Simulation summary

[r²SCAN] thulium-doped tetragonal ZrO2 (space group P42/nmc) with Tm on 18.8% of its cation sites and compensating vacancies on 4.69% of its O sites, zero stress, one Zr26Tm6O61 special quasirandom structure (SQS) (remark: the same calculation in r2SCAN+rVV10 missed its lab check; the polar phase is strongly distorted; the tetragonal cell has distorted in this method; nearer to cubic than to tetragonal): total energy difference with respect to the polar Pca2_1 polymorph = -59.7 meV per formula unit
[r²SCAN] monoclinic (P21/c) ZrO2 with C on 3.12% of the anion sites and compensating vacancies on 3.12% of the O sites, stress-free, Zr32C2O60 cell (remark: not checked against measurements): total energy difference with respect to the polar Pca2_1 polymorph = -41.8 meV per formula unit
[GGA-PBEsol] tetragonal (P42/nmc) ZrO2 with Si on 3.12% of the cation sites and Ti on 3.12% of the cation sites, stress-free, one quasi-random Zr30SiTiO64 cell (remark: the same calculation in r2SCAN+rVV10 missed its lab check; the polar phase is strongly distorted): total energy difference with respect to the polar Pca2_1 polymorph = -14.9 meV per formula unit
[LDA] antipolar o-HfO2 (Pbca) with 6.25% of cation sites occupied by Sr and 6.25% by Mo, zero stress, one Hf28Sr2Mo2O64 special quasirandom structure (SQS) (remark: not checked against measurements): total energy difference with respect to the polar Pca2_1 polymorph = -14.8 meV per formula unit